{"formula": "Ti4C2SbP", "sg": "P-6m2", "xc": "r²SCAN", "density of states within about 0.2 eV of the Fermi level [states/eV per atom]": 0.480}